According to r2SCAN+rVV10, anatase TiO2 with 1 Lu for Ti and 1 interstitial H in 16 formula units (lowest arrangement found, stress-free, space group Pm) (remark: not checked against measurements; 4f levels left out) has a VBM O fraction of 0.96 and a proportion of the conduction band edge derived from titanium states of 0.97.
According to r2SCAN meta-GGA, an O atom (bonded to 1 In and 3 Zn; 3.52 Å from the defect) at an O vacancy (charge +2; the missing O was bonded to 1 In and 3 Zn; nearest metals Zn at 2.0 Å, Zn at 2.1 Å, Zn at 2.5 Å, In at 2.8 Å and In at 2.9 Å) in amorphous In-Zn oxide (In:Zn = 1:2) (remark: not checked against measurements; a learned potential made the glass; includes a lasting rearrangement of the glass; without the cell's charged background, about 0.2 eV higher per unit of positive charge; with the core hole its sign may differ) has an O 1s BE shift (initial state only) vs. mean O BE of the defect-free film of 0.72 eV and an initial-state O 1s core-level binding energy shift relative to the same atom in the defect-free structure of 0.30 eV.
According to HSE06 on r2SCAN geometries, an O atom (bonded to 2 In and 2 Zn at 2.03 to 2.16 Å) in In-Zn-O in the amorphous phase (In:Zn at. ratio 2:1) (defect-free, quenched sample 7) (remark: such values missed their lab check; a learned potential made the glass) has a ¹⁷O C_Q of -3.14 MHz.
According to RPBE on r2SCAN geometries, a single interstitial Zn atom in a-Pd₈₀Si₂₀ (relaxed from the largest voids, mean over sites) (remark: not checked against measurements; a learned potential made the glass) has a solution energy with respect to elemental bulk Zn of -0.37 eV and a dissolution energy at the saddle point of the lowest-barrier hop, relative to bulk Zn of 0.30 eV.